{"formula": "monoclinic Sr4GeSeBr2", "sg": "P2/m", "xc": "PBEsol", "remark": "without LO-TO splitting", "highest optical phonon frequency at Γ [cm⁻¹]": 172}
{"formula": "tetragonal intermetallic CaPdIn6", "sg": "P4/mmm", "xc": "PET-OMAD-S (machine-learned potential)", "remark": "without LO-TO splitting", "highest optical phonon frequency at Γ [cm⁻¹]": 186}